First-principles data

At the PET-OMAD-S (machine-learned potential) level, ordered Zr$_{0.75}$Ti$_{0.25}$N in No. 47 (+1.6% biaxial strain parallel to (010), zero out-of-plane strain) shows a strain-induced change in total energy of 10.70 meV per atom and a mean biaxial stress (tension positive) of 9.162 GPa.
According to SevenNet-l3i5 (machine-learned potential), Au1 Ge8 Hg1 in No. 21 (remark: without LO-TO splitting) has a highest-frequency Γ mode without LO–TO splitting of 181 cm^-1.
In experiments on O2 Sn1 (P42/mnm), the Young's modulus is 263 GPa (298 K). In experiments on O2 Sn1 (cassiterite (rutile structure), P42/mnm), the shear modulus is 101.8 GPa (298 K, isotropic average). At the DFT-PBE level, O2 Sn1 in No. 154 shows a Voigt–Reuss–Hill shear modulus of 6.57 GPa, a Hill Young's modulus E$_H$ of 17.41 GPa, an elastic modulus C$_{11}$ of 21.65 GPa, an elastic modulus C$_{12}$ of 13.18 GPa and an elastic modulus C$_{13}$ of 10.06 GPa.
At the MACE-MPA-0 (machine-learned potential) level, B2 IrAl in No. 221 (uniaxial strain ∥ [111]: -2%) shows a softest optical mode frequency at q = 0 (negative if unstable) of 250.7 cm^-1.
At the DFT (LDA) level, TiSn2S6 in P-3m1 (+1.6% biaxial strain in the (0001) plane) shows a calculated direct band gap of 0.360 eV.
At the DFT-PBE level, Hf1 O6 Sr2 Ti1 in No. 87 (at the lattice parameters of Sr$_2$HfZrO$_6$) (remark: doubtful) shows an electron effective mass m* of 0.84 m₀.
According to DFT (LDA), O3 Pb1 Zr1 in No. 38 has a calculated band gap of 2.58 eV.
According to PBE+U, WMoO6 in Imma has a calculated direct band gap of 0.398 eV.
At the DFT-PBEsol level, Hg6 Se1 Te5 in No. 156 shows a mass density of 7.911 g/cc, an average distance from each atom to its closest neighbor of 2.779 angstrom, a length of lattice vector a of 4.565 angstrom and a ⟨d$_{NN}$⟩ (Hg site, 4-fold coordination) of 2.795 angstrom.
At the DFT-PBE level, Bi1 Mn1 O3 in No. 146 (remark: not the ground state) shows a mean atomic volume of 12.6 Å³/atom.
At the MACE-MPA-0 (machine-learned potential) level, Cd1 Mg2 O4 Zn1 in No. 99 (+1.6% axial strain along [110] at fixed cross-section) shows a strain-induced change in total energy of 1.936 meV per atom and a σ$_{uniaxial}$ (tensile > 0) of 3.367 GPa.
At the DFT (LDA) level, CsCuSe2 in Cmcm shows a mean atomic volume of 35.2 Å³/atom.
According to DFT (r2SCAN), ordered Cd$_{0.8}$Hg$_{0.2}$Se in No. 119 (+3% (100) biaxial strain) has a strain-induced change in total energy of 11.92 meV per atom and a mean biaxial stress (tension positive) of 2.298 GPa.
At the DFT-PBEsol level, La1 O6 Y3 in No. 146 (+1.2% (0001) biaxial strain) shows a calculated direct band gap of 4.229 eV.
According to DFT (r2SCAN), beta-Ag$_2$Te in No. 14 (+0.75% (001) biaxial strain) has a D(E) averaged from about 0.4 eV below to about 0.4 eV above E$_F$ of 0.134 states/eV per atom, a strain-induced change in total energy of 0.588 meV per atom and a mean biaxial stress (tension positive) of 0.546 GPa.
At the DFT-PBEsol level, Ag2MgGeS4 in Aem2 shows a mean atomic volume of 21.8 Å³/atom.